First-principles data

splitting of surface-bound MoCl into adsorbed molybdenum and chlorine atoms on Mo(321) / harmonic transition-state theory on optB88-vdW//rev-vdW-DF2 (remark: the same calculation in rev-vdW-DF2 missed its lab check on barriers) / log10 k_fwd (s⁻¹) at 200 °C: 10.5 / log10 k_fwd (s⁻¹) at 300 °C: 10.9 / log10 k_fwd (s⁻¹) at 400 °C: 11.2 / log10 of the site-normalized backward rate constant in s⁻¹ at unit coverages, 300 °C: 9.8
bare ruthenium(0001), reaction Ru(chd)(CO)3 → Ru(chd)(CO)2* + CO* (Ru(chd)(CO)3 = tricarbonyl(1,3-cyclohexadiene)ruthenium) at a full inhibitor layer of butanethiol (bound by BuSH → C4H9S* + ½ H2; 5.7 per nm²), less one molecule per cell,, simulation cell cross-section 1.57 nm² / r²SCAN+rVV10 (remark: other bonds change too; the inhibitors move aside, over an unknown barrier) / shorter of the two reacting Ru-C distances at the TS: 1.89 Å / longer reacting Ru–C bond distance at the saddle point: 2.46 Å
initially clean, siloxane-capped alpha-quartz SiO2(0001) after adsorption of 2.8 × 10¹⁴ HF molecules/cm², 1.44 nm^2 surface supercell / HSE06//r²SCAN+rVV10 (remark: a rebuilt layer, which a real surface needn't reach) / valence-band maximum (VBM) of the upper half-slab on the absolute vacuum scale: -9.72 eV / LUMO level of the upper half of the slab relative to vacuum: -1.64 eV
CH3CCHC adsorbed on the Si-terminated HfSi(210) surface (b < c < a) / r²SCAN+rVV10//rev-vdW-DF2 (remark: the same calculation in rev-vdW-DF2 missed its lab check) / formation energy relative to CH4(g) and H2(g): 4.13 eV
amorphous InGaZnO4 with 6.9 OH per nm², etch step HBr(g) → Br (on 1 Ga) + H (on 1 O) (HBr splitting its H-Br bond, starting over Zn and O), 1.16 nm² cell / r²SCAN+rVV10 (remark: one patch of a glass that a learned potential made; the surface is metastable, as it has a lower form) / ΔE_ZPE for the reaction, from isolated reactants to product: 0.18 eV
slab model of the orthorhombic Pca21 Hf0.5Zr0.5O2 (001) surface (free-standing, 6 cation layers), polar axis along c, alternating Hf and Zr planes, 3 H2O adsorbed on each surface and 1 H⁺ transferred from the positive to the negative surface per 26 Å² cell / r²SCAN+rVV10 (remark: not checked against measurements) / surface energy γ (mean of both faces, relative to the crystal and free H2O at 0 K): -0.6 J m-2 / energy with respect to the bulk monoclinic (P21/c) phase and isolated H2O at 0 K: -120.1 meV per cation / energy of the parent bulk crystal relative to the bulk monoclinic (P21/c) phase: 39.3 meV per cation
tetragonal YRu2Si2 (I4/mmm) / RPBE + Boltzmann transport (remark: the same calculation in r2SCAN missed its lab check) / phonon-limited electrical resistivity along a at 295 K: 20.0 micro-ohm cm / ρph along the c axis at 295 K: 11.7 micro-ohm cm / directionally averaged electron-phonon resistivity at 295 K: 16.2 micro-ohm cm
(010)-oriented β-Ga2O3 with a hydroxylated surface (terminal OH: 5.8 × 10¹⁴ cm⁻², bridging OH: 5.8 × 10¹⁴ cm⁻²), surface O atom (bonded to H and Ga, and to Hf of the adsorbate; 0.3 Å below the adsorbate-free surface's top heavy atom; one of 2 alike) beside the adsorbed product of the step O-H* + HfCl4 → O-HfCl3* + HCl, coverage = 0.73/nm2 / r²SCAN+rVV10 (remark: the product may have lower forms) / r(O-H): 0.96 Å / r(O-Ga): 1.93 Å / surface–adsorbate O–Hf bond length: 2.18 Å
AlN(10-10), with one NH2 on each top Al and one H on each top N, after replacing 1.1 NH2 per nm² by Cl, reaction NH2(surface) + HCl(g) → Cl(surface) + NH3(g), 0.93 nm^2 surface supercell / RPBE//r²SCAN+rVV10 (remark: not checked against measurements) / mean reaction energy between zero coverage and this coverage: -0.99 eV
a regular As-As bond near the interface of Al2O3 on As-terminated In0.5Ga0.5As(001), 1.2 Å into the In0.5Ga0.5As from interface 2, the lower As-terminated (001) face of In0.5Ga0.5As against Al2O3, at a site bonded to 1 Al + 1 As + 1 Ga + 1 In / HSE06 hybrid DFT (remark: one site in one model; one charge is only metastable; a lower state of another sort isn't counted; includes a wider rearrangement of the stack; this method missed its lab check) / defect transition level (+1/0) above EV of In0.5Ga0.5As: -0.22 eV / conduction band minimum of In0.5Ga0.5As minus the (+1/0) charge transition level: 0.74 eV / Et − Ev (+1/0), a-Al2O3: 3.36 eV / E_CBM(a-Al2O3) − ε(+1/0): 2.08 eV
gas-phase reaction SnF4 + H2S → SnF3(SH) + HF / transition-state theory on CCSD(T)//PBE0-D3(BJ) (remark: not checked against measurements; the barrier from the reactants' complex may be much higher) / log10 of the pseudo-first-order rate coefficient (s⁻¹) at 200 °C under 100 Pa of the co-reactant: 0.6 / log10 of the pseudo-first-order rate coefficient (s⁻¹) at 300 °C under 100 Pa of the co-reactant: 1.1 / log10 of the pseudo-first-order rate coefficient (s⁻¹) at 400 °C under 100 Pa of the co-reactant: 1.4
one Mo atom on free-standing graphene with a divacancy / r²SCAN+rVV10 (remark: not checked against measurements; leaving the opening costs more) / cross-layer diffusion barrier starting at the landing site: 1.75 eV